DFT results

## Mg2TiSiO6 (R3), +1.6% biaxial strain in the (10-10) plane, other dimensions held
LDA results
me*: 1.96 m_0

## SrBiS2F, 2D sheet
LDA results
ionisation energy: 5.36 eV

## cubic sodium wolframate
PBEsol results
calculated energy gap: 4.98 eV

## Sr4SeS3 (Pm-3m)
PBE results
mh* (harmonic average over directions): 0.487 m_0